Q: What does r²SCAN give for Pt₃La₂KAs₃ [#187]?
A: The V/N is 23.9 Å3/atom.

Task: estimate the r²SCAN result for TiLu₂PbO₆ [#11].
Answer: V/N 14.6 Å3/atom

Q: What does r²SCAN give for SrEu(CO3)2 [Pmm2]?
A: The V/N is 11.6 Å3/atom.

Task: estimate the r²SCAN result for AgPdSe₂O₈ [#2].
Answer: V/N 13.7 Å3/atom

Task: estimate the r²SCAN result for U₅Ge₃C [#193].
Answer: V/N 21.7 Å3/atom

Q: What does r2SCAN+rVV10 give for Fe₂Mn₅Cd₂S₁₀ [#1]?
A: The V/N is 21.8 Å3/atom.

Q: What does r²SCAN give for FeSrLiNaN₂ [#118]?
A: The V/N is 16.8 Å3/atom.

Q: What does r²SCAN give for OsFeSr₂O₆ [#225]?
A: The V/N is 12.2 Å3/atom.